Simulation summary

Calculations on a neutral Si monovacancy (V_Si) (site 2 of 2) in SnSi3C2Ge2 in C2, #5 (32-atom simulation cell, with respect to the elemental phases) with r²SCAN yield a defect formation enthalpy ΔHf of 3.1 eV.
With PBEsol, we obtain for RhPt4Al5 intermetallic in P4/m, #83 a D(E) averaged from about 0.4 eV below to about 0.4 eV above EF of 0.370 states/eV per atom.